GaN:Pb (P63mc, [Pb] = 2.7×10²¹ cm⁻³, 6.25% of Ga sites), periodic array of neutral dopants, at the undoped r2SCAN lattice, no spin-orbit coupling; r²SCAN (remark: not checked against measurements; its carriers are neither clearly free nor bound); mean energy of the minority-spin Pb s level in the conduction band (above the valence band edge) 2.99 eV; bottom of the minority-spin Pb s level in the conduction band (above the valence band edge) 2.73 eV; top of the minority-spin Pb s level in the conduction band (above the valence band edge) 3.25 eV; filling of the minority-spin Pb s level in the conduction band 0.0 %; share on Pb of the minority-spin Pb s level in the conduction band 31 %